Simulation summary

1. a-InGaZnO4 cooled at a rate of 270 × 10¹² K/s, O atom (neighbours Ga at 1.86 Å (which has 4 O), In at 2.12 Å (5 O), In at 2.13 Å (3 O); 2.79 Å from the defect) at an O vacancy holding one H (charge 0; as H on metal; the missing O was bonded to 2 In, 1 Ga and 1 Zn; nearest metals Ga at 1.8 Å, Zn at 1.8 Å, In at 2.3 Å, In at 3.5 Å and In at 3.6 Å): LAK on r2SCAN geometries (remark: not checked against measurements; a learned potential made the glass; this form is never the stable one in HSE06) ¹⁷O Fermi contact term -37.5 MHz, principal value of A(¹⁷O) with the smallest magnitude -27.8 MHz, oxygen-17 principal hyperfine parameter A of intermediate magnitude -28.2 MHz, largest-magnitude ¹⁷O A-tensor principal component -56.4 MHz